DFT results

When V2Ta2CN3 in Fmm2, No. 42 is calculated with DFT-r2SCAN (remark: doubtful), the density of states N(E) averaged over approximately EF ± 0.4 eV is 0.396 states/eV per atom.

We ran LAK on V(Tl)[0] in Tl2SiF6 in Fm-3m, No. 225 (calculated in a cell of 36 atoms) and found that its total spin magnetic moment of the cell is 1 μ_B and its largest local magnetic moment (spin contribution) is 0.508 μ_B.

We ran optB88-vdW on Ni3P2Cl2 (010) in C2/m, No. 12 (slab thickness = 6.3 Å) and found that its work function φ is 5.47 eV.

When the (11-20) surface of GaAlNAs in P3m1 (7.2 Å film) is calculated with DFT-PBE, the average distance from each atom to its closest neighbor is 2.014 Å, the distance between the top and bottom atomic planes of the slab is 6.683 Å and the minimum interatomic distance is 1.815 Å.